With ωB97M-V//ωB97X-D3(BJ), we obtain for the gas-phase dissociative electron attachment e⁻ + GeCl4(NHMe2) → GeCl4⁻ + HNMe2 (remark: not checked against measurements) a thermochemical threshold energy at 0 K of -1.59 eV.
Calculations on an O atom (bonded to 1 In, 1 Ga and 2 Zn at 1.89 to 2.34 Å) in amorphous In-Ga-Zn oxide (In:Ga:Zn = 3:1:2) (defect-free, quenched sample 7) with LAK on r²SCAN geometries (remark: such values missed their lab check; a learned potential made the glass; the sign means little, as η is near 1) yield a quadrupole coupling C_Q of ¹⁷O of 2.03 MHz.